B₂NAs (Imm2), lattice parameters set to B₂NP values by r2SCAN => near-Fermi-level density of states (DOS, window half-width ≈ 0.4 eV) 0.042 states/eV per atom
Ti₃B₂Si (P6₃/mmc), +1.6% equibiaxial strain in (0001), other strain components zero by r2SCAN => near-Fermi-level density of states (DOS, window half-width ≈ 0.4 eV) 0.552 states/eV per atom
RbVMnO₆ (Imma), +0.75% biaxial strain parallel to (100) by LDA => near-Fermi-level density of states (DOS, window half-width ≈ 0.4 eV) 0.429 states/eV per atom, spin polarisation of the electronic states near the Fermi level 73.61 %, highest spin moment of any atom 0.809 μB, E(ε) − E(0) 1.248 meV atom⁻¹, average of the two in-plane principal stresses (tension taken as positive) 2.131 GPa
Si2CGe (P3m1) by PBEsol => near-Fermi-level density of states (DOS, window half-width ≈ 0.4 eV) 0.188 states/eV per atom